Computed values

Q: What does r2SCAN meta-GGA give for Pt<sub>7</sub>Al in Fm-3m (uniaxial strain ε = +1% along [111])?
A: The strain energy E<sub>s</sub> is 0.974 meV per atom and the applied uniaxial stress (σ > 0 for tension) is 2.125 GPa.

Task: estimate the SevenNet-l3i5 (machine-learned potential) result for SrPdCl6 in R-3.
Answer: bulk modulus B<sub>0</sub> 19 GPa

Task: estimate the r2SCAN+D3(BJ)-ATM result for C<sub>4</sub>H<sub>9</sub>Cl<sub>2</sub>F<sub>3</sub>O<sub>3</sub>PTeSb in P2<sub>1</sub>/c.
Answer: effective mass of electrons 1.35 m_0

Task: estimate the DFT-LDA result for antiferroelectric potassium cyanide.
Answer: V/N 20.3 Å³ per atom